- reaction (CH3)2NNH2* → N(CH3)2* + NH2* on Ru(0001) precovered with 1.3 dmbd per nm², 1.59 nm² cell, dmbd: 2,3-dimethylbutadiene: rev-vdW-DF2 (remark: this method missed its lab check on clean surfaces' barriers; any barrier to entering the layer is left out) transition-state energy referenced to the vapor-phase reactant -1.14 eV
- diffusion of oxygen in bulk iridium: r2SCAN (remark: this method missed its lab check) energy barrier for interstitial O migration 2.56 eV
- Cu(CH3NC(CH3)NCH2) adsorbed on Al/Cu-terminated η2-CuAl(001) (axes b < c < a): optB88-vdW//rev-vdW-DF2 (remark: the same calculation in rev-vdW-DF2 missed its lab check) energy of formation from Cu(s), CH₄(g), NH₃(g) and H₂(g) 2.98 eV
- hydroxylated monoclinic HfO2(-111), with 2.3 terminal OH and 2.3 bridging OH per nm², band of the bend of OH bonded to two Hf (the 3rd highest in wavenumber of 7 such; 2 modes per cell) at the reacting site before the step O-H* + O-Hf(OH)3* → (O)2Hf(OH)2* + H2O (earlier: HfCl4 binds at O-H and loses Cl as HCl, then H2O replaces the grafted group's Cl with OH, releasing HCl (three times)), 1.3 nm² cell: rev-vdW-DF2 (remark: not checked against measurements) IR band intensity per simulation cell (electric field along the surface normal) 80 km/mol
- w-aluminum nitride, Al-site Re, spin state with total moment 4 μB for defect charge 0 and 5 μB for defect charge -1, metastable form of the defect at charge 0: HSE06 (remark: such values missed their lab check) full width at half maximum of the emission band at 0 K for electron capture at charge 0 0.46 eV, 0 K emission peak width (FWHM) for capture of a VBM hole by the -1 charge state 0.46 eV
- monoclinic P21/c Hf₀.₅Zr₀.₅O₂ co-doped with Al (6.25%) and P (6.25%) on the cation sublattice, zero pressure, one Hf₁₄Zr₁₄Al₂P₂O₆₄ SQS: r2SCAN+rVV10 (remark: a more distorted form of the stress-free monoclinic phase is lower) mean Bader charge on Al atoms 2.59 e, mean Bader charge on Hf atoms 2.72 e, mean Bader charge on Zr atoms 2.68 e, mean Bader charge on P atoms 3.87 e, mean Bader charge on O atoms -1.38 e
- Ti₂CN (I4₁/amd), Au hopping between interstitial positions, alloy with an ordered atomic arrangement: optB86b-vdW on r2SCAN geometries (remark: not checked against measurements) migration energy along [100] 2.44 eV, activation energy for migration in three dimensions 2.52 eV, solution energy at the highest saddle point, relative to bulk Au 12.54 eV, E_int − E_min, with E_int for the true interstitial and E_min for the lowest-energy form, on a host site 1.91 eV, diffusion barrier between interstitial sites, excluding paths that rest on a host atom's site 0.61 eV
- interstitial B at the metastable form of the coincidence interface of C54 TiSi2(001) with N-terminated TiN(111), one solute per 1.38 nm² of interface, 7:19 surface-cell match, rotation angle 4.2°, TiN under -3.1% and -3.6% in-plane strain, a shortest, c longest: r2SCAN (remark: not checked against measurements; an idealized interface, with no sites tried inside the TiN; the clean interface may be only metastable; the fracture surfaces are metastable; may depend strongly on the coverage; the host has moments that may be an artifact; the conductor would break within itself first) energy to move a solute from an interstitial site in bulk TiSi₂ to the TiN fracture surface (negative if bound) -3.36 eV
- a shorted capacitor of polar (Pca21) Hf0.5Zr0.5O2 (111) between Ru(0001) electrodes, 6 cation planes thick, ordered alloy, hcp Ru strained to fit the film, abrupt single-domain model, polarization counted from cubic fluorite, with Ge in place of all the outermost cations at its top interface, at the bottom electrode: PBEsol with a finer k-mesh on r2SCAN+rVV10 geometries (remark: the same calculation in r2SCAN+rVV10 missed its lab check; includes any change in the interface's bonding) ΔΦB for electrons (P away from electrode − P toward electrode) -0.19 eV
- β-Si₃N₄(0001) with respective NH₂ and NH surface densities of 6.0 and 6.0 nm⁻², reaction N-W(NtBu)2(NMe2)* + NH3 + NH3 → N-W(NtBu)2(NH2)* + HNMe2 + NH3 (co-reactant's ligand exchange; following N-H* + W(NtBu)2(NMe2)2 → N-W(NtBu)2(NMe2)* + HNMe2; the grafted W is bonded to one NH of the surface), 1.50 nm² surface cell: transition-state theory on rev-vdW-DF2//r2SCAN+rVV10 (remark: r2SCAN+rVV10 missed its lab check on barriers; a higher saddle may lie on the way) log10 of the rate constant (s⁻¹) for reaction from the adsorbed state at 100 °C -13.0, log10 of the rate constant (s⁻¹) for reaction from the adsorbed state at 200 °C -8.2, log10 of the rate constant (s⁻¹) for reaction from the adsorbed state at 300 °C -5.1, log10 of the rate constant (s⁻¹) for reaction from the adsorbed state at 400 °C -2.9
- zinc-blende gallium arsenide (F4̄3m), antisite As on the Ga sublattice neighboring Ga-site Cu, charge 0, atom: As with 1 Cu at 2.36 Å and 3 Ga at 2.41 to 2.42 Å, 2.4 Å from the defect: r2SCAN ΔSCF (remark: such values missed their lab check; one k-point can split like atoms by about 0.3 eV) As 3d core-level shift relative to the perfect crystal -0.49 eV, initial-state contribution to the As 3d core-level shift relative to the perfect crystal -0.50 eV, final-state contribution to the As 3d core-level shift relative to the perfect crystal 0.01 eV
- hafnon (hafnium silicate), Si-site Al neighboring an O vacancy, charge 0, spin 1/2, about Cs symmetry, nucleus: O with 1 Al at 1.72 Å and 2 Hf at 2.11 to 2.13 Å, 1.72 Å from the atom with the most spin: HSE06 (remark: the sign means little, as η is near 1) oxygen-17 quadrupole coupling constant (QCC) -2.52 MHz, ηQ 0.93